HSE06 ΔSCF on r2SCAN geometries gives an O atom (neighbours Zn at 1.84 Å (which has 3 O), Ga at 1.86 Å (4 O), Zn at 1.90 Å (4 O); 3.05 Å from the defect) at an O vacancy (charge +2; the missing O was bonded to 2 Ga and 1 Zn; nearest metals Zn at 2.8 Å, Ga at 3.0 Å, Ga at 3.1 Å, Ga at 3.1 Å and Zn at 3.1 Å) in InGaZnO4 (amorphous, low density, 5.24 g/cm³) (remark: not checked against measurements; a learned potential made the glass; includes a lasting rearrangement of the glass; without the cell's charged background, about 0.2 eV higher per unit of positive charge) a core-level O 1s binding-energy shift (relative to its element's mean in the defect-free film) of 0.71 eV.